Relaxed structures from a DFT study of the aqueous cleavage of the Si-Ge bond of SiF3-Ge(SiH3)3 (a cluster model of SiGe) by HF; 3 further explicit waters

They can include metastable forms and fragments. Learned potentials proposed many of the starting structures.

The reactants' complex (4 F, 1 Ge, 16 H, 3 O and 4 Si atoms, singlet), relaxed in B3LYP-D4 in a continuum of water:
28
pbc="F F F"
F -2.241 -1.104 0.612
Si -1.699 0.033 -0.386
F -2.999 0.301 -1.314
F -1.614 1.392 0.465
Ge 0.114 -0.542 -1.792
Si 0.585 -2.849 -1.369
Si 1.982 0.866 -1.295
Si -0.68 -0.202 -4.025
F -0.386 2.342 4.139
O 1.233 2.108 2.359
O -1.239 -0.284 3.727
O 0.374 -0.289 1.526
H -0.649 -3.657 -1.535
H 1.094 -3.006 0.017
H 1.614 -3.32 -2.328
H 2.84 0.234 -0.264
H 2.773 1.06 -2.536
H 1.51 2.186 -0.806
H 0.399 -0.545 -4.985
H -1.86 -1.065 -4.286
H -1.065 1.22 -4.215
H 1.098 2.756 1.648
H 0.299 2.288 3.383
H -2.177 -0.329 3.485
H -1.084 0.651 3.971
H 1.008 1.219 1.965
H 0.978 -1.047 1.524
H -0.212 -0.416 2.316

The products' complex (4 F, 1 Ge, 16 H, 3 O and 4 Si atoms, singlet), relaxed in B3LYP-D4 in a continuum of water:
28
pbc="F F F"
F -1.727 2.361 -1.163
Si -0.888 1.521 -2.375
F -1.615 2.442 -3.507
F -0.051 0.676 -3.567
Ge 1.249 -0.447 0.813
Si 2.014 -0.737 3.06
Si 3.06 0.224 -0.598
Si 0.292 -2.487 0.015
F 0.518 2.091 -1.777
O -3.079 -0.303 0.188
O -2.391 1.767 1.412
O -1.604 0.101 -1.839
H 2.605 0.522 3.587
H 0.894 -1.139 3.952
H 3.054 -1.798 3.105
H 4.261 -0.588 -0.263
H 2.738 0.002 -2.029
H 3.396 1.656 -0.39
H -1.037 -2.717 0.645
H 1.176 -3.634 0.347
H 0.108 -2.447 -1.46
H -2.819 -1.131 0.631
H -2.817 0.509 0.81
H -2.029 2.186 0.603
H 0.161 0.645 0.809
H -1.619 1.609 1.982
H -2.489 -0.19 -0.656
H -1.361 -0.696 -2.335

An intermediate (4 F, 1 Ge, 16 H, 3 O and 4 Si atoms, singlet), relaxed in B3LYP-D4 in a continuum of water:
28
pbc="F F F"
F -1.991 0.337 0.742
Si -1.512 -1.331 1.055
F -1.081 -2.929 1.424
F -3.096 -1.741 0.988
Ge -0.061 -1.266 -0.843
Si 2.046 -0.361 -0.166
Si -0.965 0.136 -2.551
Si 0.325 -3.476 -1.663
F -1.042 -0.851 2.564
O 0.612 3.554 -0.376
O -0.689 2.433 1.52
O 0.751 1.233 3.246
H 2.594 -1.129 0.984
H 1.909 1.059 0.244
H 3.026 -0.432 -1.282
H -2.394 -0.19 -2.798
H -0.875 1.567 -2.155
H -0.222 -0.036 -3.828
H 1.074 -3.441 -2.948
H -0.961 -4.184 -1.898
H 1.121 -4.265 -0.686
H -1.221 1.668 1.158
H 0.145 4.341 -0.701
H 0.675 2.963 -1.145
H -0.035 2.016 2.201
H -0.163 2.866 0.748
H 1.682 1.113 2.999
H 0.345 0.348 3.168

The products' complex (4 F, 1 Ge, 16 H, 3 O and 4 Si atoms, singlet), relaxed in B3LYP-D4 in a continuum of water:
28
pbc="F F F"
F 2.782 3.652 0.166
Si 1.807 2.366 0.277
F 0.701 2.008 -0.845
F 0.706 3.189 1.195
Ge -1.116 -0.758 0.803
Si -2.028 -2.907 0.29
Si -2.397 0.934 -0.299
Si -1.106 -0.379 3.162
F 2.122 1.299 1.449
O 0.172 -0.925 -2.915
O 2.495 -0.835 -1.553
O 3.002 1.497 -0.825
H -2.057 -3.126 -1.181
H -3.418 -3.005 0.806
H -1.219 -3.989 0.91
H -2.146 2.279 0.275
H -2.092 0.965 -1.755
H -3.843 0.623 -0.139
H -0.264 -1.389 3.857
H -2.489 -0.472 3.699
H -0.573 0.974 3.471
H -0.392 -0.154 -2.739
H 0.301 -0.921 -3.876
H 1.636 -0.86 -2.055
H 0.342 -0.726 0.302
H 2.347 -1.386 -0.768
H 2.786 0.505 -1.128
H 3.942 1.542 -0.582

An intermediate (4 F, 1 Ge, 16 H, 3 O and 4 Si atoms, singlet), relaxed in B3LYP-D4 in a continuum of water:
28
pbc="F F F"
F 1.613 3.155 -0.399
Si 0.405 2.648 -1.289
F -0.72 2.227 -0.275
F -0.031 3.885 -2.162
Ge 0.758 -1.163 0.283
Si 0.475 0.125 2.307
Si 3.128 -0.784 0.082
Si 0.908 -3.297 1.395
F 0.99 1.483 -2.167
O -1.921 -0.562 -1.399
O -3.24 0.173 0.672
O -1.64 1.64 -2.769
H -0.975 0.241 2.679
H 1.139 -0.391 3.545
H 0.947 1.537 2.172
H 3.948 -1.057 1.305
H 3.746 -1.622 -0.993
H 3.441 0.629 -0.291
H 1.26 -4.407 0.455
H -0.4 -3.702 2
H 1.901 -3.402 2.51
H -0.992 -0.785 -1.007
H -2.486 -0.288 -0.581
H -1.82 0.265 -1.98
H -2.62 0.219 1.42
H -3.927 -0.455 0.951
H -1.431 1.521 -3.711
H -2.456 2.167 -2.755

An intermediate (4 F, 1 Ge, 16 H, 3 O and 4 Si atoms, singlet), relaxed in B3LYP-D4 in a continuum of water:
28
pbc="F F F"
F -0.401 -2.916 0.001
Si -1.029 -1.451 -0.55
F -1.833 -1.115 0.907
F -2.347 -2.258 -1.2
Ge 1.046 -0.294 0.049
Si 1.122 0.199 2.386
Si 3.003 -1.601 -0.38
Si 1.41 1.788 -1.071
F -1.631 0.004 -1.317
O -2.822 1.135 2.001
O -2.553 2.13 -0.226
O -0.179 -1.89 -2.368
H 0.871 -1.024 3.199
H 0.089 1.203 2.766
H 2.442 0.746 2.808
H 4.251 -0.901 0.038
H 2.96 -2.897 0.351
H 3.14 -1.914 -1.83
H 2.74 2.381 -0.757
H 1.339 1.618 -2.55
H 0.38 2.798 -0.694
H -2.208 1.506 2.657
H -2.464 0.246 1.777
H -2.672 1.776 0.802
H -1.878 2.834 -0.239
H -0.809 -2.309 -2.982
H -2.171 1.344 -0.723
H 0.205 -1.14 -2.855

An intermediate (4 F, 1 Ge, 16 H, 3 O and 4 Si atoms, singlet), relaxed in B3LYP-D4 in a continuum of water:
28
pbc="F F F"
F 1.25 -1.263 -2.161
Si 1.782 -2.347 -1.09
F 1.729 -3.593 -2.17
F 3.378 -2.486 -0.882
Ge -1.164 0.429 0.488
Si -2.739 2.227 0.744
Si -1.918 -0.941 2.312
Si -2.263 -0.712 -1.322
F 0.719 -3.048 -0.102
O 1.32 2.414 -0.034
O 3.497 1.052 -0.227
O 1.877 -0.994 0.187
H -4.17 1.814 0.866
H -2.685 3.173 -0.412
H -2.448 3.051 1.956
H -3.391 -1.196 2.35
H -1.579 -0.334 3.635
H -1.274 -2.288 2.304
H -1.729 -2.091 -1.533
H -3.742 -0.872 -1.168
H -2.069 0.002 -2.62
H 1.095 2.841 -0.884
H 0.586 1.695 0.153
H 3.944 1.074 -1.091
H 4.179 1.251 0.437
H 2.219 1.93 -0.144
H 2.572 -0.286 0.042
H 1.023 -0.503 0.363
